Calculated properties

compound; symmetry; case; theory; remark; surface energy [J/m²]; measured
wurtzite BP; P6_3mc, hexagonal; (10-10) surface, 11.0 Å slab; DFT (r2SCAN); doubtful: it includes the strain energy of another functional's geometry; 1.6; -
AlTaO4 (aluminum tantalum oxide); I-4m2, tetragonal; (1 0 0) surface, 3.8 Å slab; DFT (LDA); -; 1.0; -
MnSe2 (manganese selenide); Pa-3, cubic; (0 0 1) surface, 11.6 Å slab; DFT (r2SCAN); "not the ground state; doubtful: it includes the strain energy of another functional's geometry"; -0.1; -
RbAu4In2 intermetallic; I4/mcm, tetragonal; (1 0 1) surface, 12.1 Å slab; r²SCAN+SOC; doubtful: it includes the strain energy of another functional's geometry; 0.6; -
ordered HgSe0.5Te0.5; Pmc2_1, orthorhombic; (0 1 0) surface, 7.7 Å slab; DFT-PBE; doubtful: it includes the strain energy of another functional's geometry; 0.1; -
B1 CdO; -; (1 1 0) surface, 6.7 Å slab; PET-OMAD-S (machine-learned potential); -; 1.3; CdO (Fm-3m): mean surface energy = 0.5 J/m² (rough surface enthalpy from heat of dissolution of powder, heat of solution calorimetry)
TiNbGe4 (titanium niobium germanide); F222, orthorhombic; (1 1 0) surface, 6.5 Å slab; DFT-PBEsol; -; 1.6; -
zinc-blende GaAs; F-43m; (110) surface, 10.1 Å film; PBEsol+D3(BJ); doubtful: it includes the strain energy of another functional's geometry; 1.0; surface energy = 0.86 J/m² (zinc-blende, (110) face)
Mg3ZnO4; P3m1; (11-20) surface, 8.0 Å film; DFT (LDA); -; 1.5; -
ordered Sc0.5In0.5N; R-3m, rhombohedral; (11-20) surface, 4.9 Å slab; r²SCAN+D3(BJ); -; 2.8; -
Ti2AuCu intermetallic; P4mm, tetragonal; (1 1 0) surface, 9.0 Å slab; WC; doubtful: it includes the strain energy of another functional's geometry; 2.0; -
NaMoO2 (sodium molybdenum oxide); R-3m, rhombohedral; (11-20) surface, 7.1 Å slab; PET-OMAD-S (machine-learned potential); -; 1.1; -